Computed values

* LuScMgO₄ (space group Aem2, #39), pressurized to 6 GPa: PET-OMat-S (machine-learned potential) volume per atom 11.3 Å³/atom
* rubidium telluride (space group P6₃/mmc, #194): revPBE+D3(BJ) m_e* 0.24 mₑ
* WTe2, sheet, +1.5% uniaxial strain along a shortest lattice vector: DFT-PBEsol m_e* 0.30 mₑ
* Y2InGaO6 (space group R3), +4.5% shear strain between [1-100] and [0001]: HSE06@PBE calculated direct band gap 4.578 eV